Computed values

Compound, Space group, Case, Functional, Remark, Result
beta-SiC, -, "bromine-for-carbon substitution (BrC), charge +1, no free-carrier scattering", PBEsol (partly with r²SCAN force constants) + T-matrix and Boltzmann transport, "the same calculation in r2SCAN missed its lab check on dopants that give free carriers; the defect's scattering is probably a little low; may not be converged in the phonon mesh; from a small supercell, whose images affect the defect strongly", "lattice contribution to the thermal conductivity at 300 K with 1 × 10¹⁷ defects per cm³ 478 W/m-K; κL at 300 K with 1 × 10¹⁸ defects/cm³ 448 W/m-K; κph (T = 300 K, n_def = 1 × 10¹⁹ cm⁻³) 349 W/m-K; κL at 300 K with 1 × 10²⁰ defects/cm³ 184 W/m-K"
AlSb, -, "nitrogen-for-antimony substitution (NSb), charge -1, 1 unpaired electron, no free-carrier scattering, 1e20 defects/cm³", PBEsol (partly with r²SCAN force constants) + T-matrix and Boltzmann transport, the same calculation in r2SCAN missed its lab check on dopants that give free carriers; the defect's scattering is probably a little low; leaves out scattering by the defect's spin or reorientation, lattice thermal conductivity at 300 K with defect scattering from force-constant changes only 22.1 W/m-K
bixbyite In2O3, Ia-3, "zinc-for-indium substitution (ZnIn), C2-symmetric In site, charge +3, 2 unpaired electrons, no free-carrier scattering, 1e20 defects/cm³", HSE06 (partly with r²SCAN force constants) + T-matrix and Boltzmann transport, "the same calculation in r2SCAN missed its lab check on dopants that give free carriers; the defect's scattering is probably a little low; leaves out scattering by the defect's spin or reorientation; rough, as an atom is too loosely held to be harmonic", "kL (T = 300 K, boundary scattering length 20 nm) 3.09 W/m-K; kL (T = 300 K, boundary scattering length 100 nm) 4.44 W/m-K; kL (T = 300 K, boundary scattering length 1000 nm) 6.70 W/m-K"
ZnO, -, "nickel interstitial defect (Ni_i), charge +2, 2 unpaired electrons, no free-carrier scattering, 1e20 defects/cm³, averaged over directions", PBEsol (partly with r²SCAN force constants) + T-matrix and Boltzmann transport, the same calculation in r2SCAN missed its lab check on dopants that give free carriers; the defect's scattering is probably a little low; leaves out scattering by the defect's spin or reorientation, lattice thermal conductivity at 300 K with defect scattering from force-constant changes only (defect mass neglected) 29.1 W/m-K
ZnInGaO4, R3m, "tungsten-for-indium substitution (WIn), ordered model, charge +3, no free-carrier scattering, 1e20 defects/cm³", HSE06 (partly with r²SCAN force constants) + T-matrix and Boltzmann transport, "the same calculation in r2SCAN missed its lab check on dopants that give free carriers; the defect's scattering is probably a little low; the change in the bonds probably reaches beyond the atoms calculated; the real, disordered material conducts heat much less well", c-axis lattice thermal conductivity κL at 300 K 11.9 W/m-K